{"formula": "wurtzite zinc oxide", "sg": "#186", "case": "Cu-vacancy pair (Cu_Zn–V_Zn), spin-polarized, total moment 3 μB at charge state 0 and 2 μB at charge state -1", "xc": "HSE06 + one-dimensional multiphonon theory", "remark": "a lower electronic state was found; the carrier changes its orbital on the way; from an extrapolated curve; such values missed their lab check badly, and real capture can be far faster", "direct non-radiative multiphonon capture cross-section for electrons at 300 K, defect initially in charge state 0 [cm²]": 1.1e-18, "direct non-radiative multiphonon capture cross-section for electrons at 150 K, defect initially in charge state 0 [cm²]": 1.5e-19, "direct non-radiative multiphonon capture cross-section for electrons at 450 K, defect initially in charge state 0 [cm²]": 4e-18, "direct multiphonon rate coefficient for electron capture at T = 300 K into the defect with initial charge q = 0 [cm³/s]": 2.5e-11, "apparent activation energy for thermally activated electron capture, from σn(T) near 300 K, capture at charge 0 [eV]": 0.09}
{"formula": "alpha-alumina", "case": "Na substituting for Al (Na_Al), spin-polarized, total moment 1 μB at charge state -1 and 0 μB at charge state -2", "xc": "HISS + one-dimensional multiphonon theory with HSE06 coupling", "remark": "the carrier changes its orbital on the way; from an extrapolated curve; near or past the s-wave limit, so it only shows fast capture; such values missed their lab check badly, and real capture can be far faster", "hole trapping cross-section at 300 K, direct multiphonon mechanism, trap charge -2 before capture [cm²]": 3e-13}
{"formula": "ordered Hf0.5Zr0.5O2", "sg": "#7", "case": "La-vacancy pair (La_Zr–V_O), O site, 1 Hf + 2 Zr neighbours at a mean 2.11 Å, net moment 0 μB at charge -1 and 1 μB at charge -2", "xc": "r²SCAN + one-dimensional multiphonon theory with HSE06 coupling", "remark": "one charge is never the lowest (negative U); from an extrapolated curve; such values missed their lab check badly, and real capture can be far faster", "direct non-radiative multiphonon capture cross-section for electrons at 300 K, defect initially in charge state -1 [cm²]": 1.6e-19}
{"formula": "wurtzite gallium nitride", "sg": "#186", "case": "Ca-P pair (Ca_Ga–P_N), spin magnetic moments of 0 and 1 μB in charge states +1 and 0, respectively, metastable in charge state +1", "xc": "r²SCAN + one-dimensional multiphonon theory with HSE06 coupling", "remark": "it has rearranged away from the named sites; one vibration describes it poorly; from an extrapolated curve; other routes probably dominate; such values missed their lab check badly, and real capture can be far faster", "direct non-radiative multiphonon capture cross-section for electrons at 300 K, defect initially in charge state +1 [cm²]": 2.8e-16}
{"formula": "IGZO", "sg": "#10", "case": "W-vacancy pair (W_In–V_Ga), ordered cation arrangement, at the In site with 6 O nearest neighbours, mean distance 2.19 Å, net magnetization 2 μB in charge state +2 and 1 μB in charge state +1", "xc": "DD-r²SCAN + one-dimensional multiphonon theory with HSE06 coupling", "remark": "from an extrapolated curve; such values missed their lab check badly, and real capture can be far faster", "hole trapping cross-section at 300 K, direct multiphonon mechanism, trap charge +1 before capture [cm²]": 4.6e-18}
{"formula": "hexagonal boron nitride", "case": "Al substituting for B (Al_B), spin-polarized, total moment 0 μB at charge state 0 and 1 μB at charge state -1", "xc": "HISS + one-dimensional multiphonon theory with HSE06 coupling", "remark": "one charge is never the lowest (negative U); one vibration describes it poorly; from an extrapolated curve; such values missed their lab check badly, and real capture can be far faster", "direct non-radiative multiphonon capture cross-section for electrons at 300 K, defect initially in charge state 0 [cm²]": 6.3e-18}
{"formula": "zinc-blende silicon carbide", "case": "Co substituting for Si (Co_Si), spin-polarized, total moment 0 μB at charge state +1 and 1 μB at charge state 0", "xc": "DD-r²SCAN + one-dimensional multiphonon theory with HSE06 coupling", "remark": "a lower electronic state was found; such values missed their lab check badly, and real capture can be far faster", "hole trapping cross-section at 300 K, direct multiphonon mechanism, trap charge 0 before capture [cm²]": 2.1e-17}
{"formula": "anatase titanium dioxide", "case": "Ni substituting for Ti (Ni_Ti), spin-polarized, total moment 2 μB at charge state +2 and 1 μB at charge state +1", "xc": "r²SCAN + one-dimensional multiphonon theory with HSE06 coupling", "remark": "the same atoms are lower as another defect; one charge would lose its carrier to a band; the host also self-traps holes; from an extrapolated curve; such values missed their lab check badly, and real capture can be far faster", "hole trapping cross-section at 300 K, direct multiphonon mechanism, trap charge +1 before capture [cm²]": 4.7e-20}
{"formula": "wurtzite aluminum nitride", "sg": "#186", "case": "Si-vacancy pair (Si_Al–V_Al), spin-polarized, total moment 3 μB at charge state +1 and 2 μB at charge state 0", "xc": "DD-r²SCAN + one-dimensional multiphonon theory with HSE06 coupling", "remark": "the spin is unsure; from an extrapolated curve; such values missed their lab check badly, and real capture can be far faster", "hole trapping cross-section at 300 K, direct multiphonon mechanism, trap charge 0 before capture [cm²]": 1.1e-18}
{"formula": "low quartz (silica)", "case": "F-vacancy pair (F_O–V_O), spin magnetic moments of 1 and 0 μB in charge states 0 and -1, respectively, metastable in charge state -1", "xc": "DD-r²SCAN + one-dimensional multiphonon theory with HSE06 coupling", "remark": "such values missed their lab check badly, and real capture can be far faster", "direct non-radiative multiphonon capture cross-section for electrons at 300 K, defect initially in charge state 0 [cm²]": 8.7e-18}
{"formula": "zinc-blende ZnSe", "sg": "F-43m", "case": "Pb on Zn's site, net spin 1 μB at charge +1 and 0 μB at charge 0", "xc": "HSE06 + one-dimensional multiphonon theory", "remark": "other routes probably dominate; such values missed their lab check badly, and real capture can be far faster", "hole trapping cross-section at 300 K, direct multiphonon mechanism, trap charge 0 before capture [cm²]": 8.9e-23, "hole trapping cross-section at 450 K, direct multiphonon mechanism, trap charge 0 before capture [cm²]": 1.5e-21, "direct multiphonon hole capture coefficient at 300 K for the defect in charge state 0 [cm³/s]": 1.1e-15, "thermal activation energy of σp near 300 K, hole capture by the defect in charge state 0 [eV]": 0.19}
{"formula": "CuAu-I ordered In0.5Ga0.5As", "sg": "#115", "case": "Rh substituting for Ga (Rh_Ga), spin-polarized, total moment 1 μB at charge state +1 and 2 μB at charge state 0", "xc": "HSE06 + one-dimensional multiphonon theory", "remark": "the spin is unsure; from an extrapolated curve; such values missed their lab check badly, and real capture can be far faster", "hole trapping cross-section at 300 K, direct multiphonon mechanism, trap charge 0 before capture [cm²]": 3.6e-14, "hole trapping cross-section at 150 K, direct multiphonon mechanism, trap charge 0 before capture [cm²]": 3.3e-14, "hole trapping cross-section at 450 K, direct multiphonon mechanism, trap charge 0 before capture [cm²]": 3.2e-14, "direct multiphonon hole capture coefficient at 300 K for the defect in charge state 0 [cm³/s]": 6.2e-07, "thermal activation energy of σp near 300 K, hole capture by the defect in charge state 0 [eV]": 0.00}